Computed values

When the 193Ir Mössbauer spectrum of Ba8Rh2Ir [C2/m] is calculated with r2SCAN+rVV10, the isomer shift against Ir metal (Ir) is 3.11 mm/s.
We ran r2SCAN shifted to the HSE06 gap + spin-orbit coupling on PbGa₂I₆ [R3, No. 146] and found that its calculated onset above band gap is 0.08 eV, its onset of direct absorption at 10 per μm is 2.76 eV, its direct absorption at 589 nm is 0.00 per μm and its efficiency of an ideal solar cell 0.5 μm thick by direct absorption is 11.8 %.
We ran r2SCAN on CaCuGa₆ [P4/mmm, No. 123] and found that its resistivity times mean free path along worst axis is 26.0 ×10⁻¹⁶ Ω m².
We ran r2SCAN on YPd4ZnAl2 [R-3m] and found that its states at the Fermi level is 0.41 per eV per atom.
When Na3ScPu2S6 [C2/m] is calculated with r2SCAN, the mean Bader charge (Na) is 0.87 e, the mean Bader charge (Sc) is 1.89 e, the mean Bader charge (Pu) is 1.82 e and the mean Bader charge (S) is -1.35 e.
We ran r2SCAN on Ca2Ag3AuAl4 [P-4m2] and found that its states at Fermi level with spin-orbit coupling is 0.41 per eV per atom.
We ran r2SCAN on Ba₅Ag₂Au [C2/c, No. 15] and found that its electrons per atom (filled shells, Ba 5p) is 6.0, its band centre from the Fermi level (filled shells, Ba 5p) is -14.64 eV, its electrons per atom (filled shells, Ag 4d) is 9.9, its band centre from the Fermi level (filled shells, Ag 4d) is -4.90 eV, its electrons per atom (filled shells, Au 5d) is 9.8 and its band centre from the Fermi level (filled shells, Au 5d) is -5.00 eV.
We ran HSE06 on HgCd₂NpO₆ [R3, No. 146] and found that its calculated band gap is 3.01 eV.
When Sc2HfZr [R3m] is calculated with r2SCAN, the net magnetic moment is 0.00 μB/atom.
When Sr3Pd2Ag3 [Cmcm] is calculated with r2SCAN, the width of hyperbolic range is 0.00 eV and the mean interband ε2 from 800 to 2500 nm is 28.
We ran r2SCAN on Co₄AuSe₈ [F-43m, No. 216] and found that its interband ε2 (3 eV) is 9.8 and its interband ε2 (5 eV) is 4.8.
We ran r2SCAN on Sr₂CeCu₂S₅ [C2/m, No. 12] and found that its mean Bader basin volume (Sr) is 18.8 Å³, its mean Bader basin volume (Ce) is 18.0 Å³, its mean Bader basin volume (Cu) is 13.2 Å³ and its mean Bader basin volume (S) is 27.4 Å³.